Computed values

We ran transition-state theory on optB88-vdW//r2SCAN+rVV10 on the reaction Ru(dmbd)(CO)2* + H2 → Ru(dmbd)(CO)2(H2) (which leaves the surface) on amorphous Al₂O₃ slab with a coverage of 7.2 OH nm⁻², holding the Ru(dmbd)(CO)₂ fragment left when Ru(dmbd)(CO)₃ loses CO (in-plane cell area 1.11 nm², pressure of the gas 10 Pa) (remark: not checked against measurements; one patch of a glass that a learned potential made; the slab has a lower form) and found that its Arrhenius activation energy of the reaction from the adsorbed state (250 °C) is 0.74 eV, its log10 of the rate constant of the reaction from the adsorbed state in s⁻¹ (250 °C) is 4.7, its log10 of the reverse rate constant in s⁻¹ (250 °C) is 10.0, its Arrhenius activation energy of desorption of the gaseous product (250 °C) is 0.79 eV, its log10 of the rate constant of desorption of the gaseous product in s⁻¹ (250 °C) is 10.5 and its log10 of the reaction probability per collision (250 °C) is -7.5.